Computed values

At the OFR2 level, the (010) surface of MgZn2S3 (Imm2) (5.8 Å film) (remark: doubtful: it includes the strain energy of another functional's geometry) shows a surface energy of 0.57 J/m².
At the r²SCAN level, the Pt-Nb-Al compound Pt₆NbAl₈ (Cm, #8) (mid pair) shows a density of states within about 0.4 eV of the Fermi level of 0.269 states/eV per atom and an interaction energy of the pair (negative for attraction) of -0.845 eV.
According to r²SCAN, bromine replacing selenium (Br(Se)) (site 2 of 2) in ordered ZnS₀.₂₅Se₀.₇₅ (I4̄2m, #121) (on 1 of 12 sublattice sites) has a substitution energy of 1.79 eV.
According to HSE06, the (100) surface plane of magnesium copper indium sulfide Mg₂CuInS₄ (I4̄2m, #121) (5.6 Å thick layer) has an ionization potential of 5.54 eV.